{"formula": "CoNi₃Si₄", "sg": "R3", "case": "+3% biaxial strain in the (0001) plane, other dimensions held", "xc": "DFT-PBE", "mean density of states in a window of roughly ±0.2 eV centred on EF [states/eV per atom]": 0.382, "ΔE vs. the undeformed cell [meV atom⁻¹]": 24.99, "mean in-plane stress (negative in compression) [GPa]": 11.05}
{"formula": "CuAu-type InGaAs₂", "xc": "PET-MAD-S 1.6 (machine-learned potential)", "V/N [Å^3/atom]": 25.6}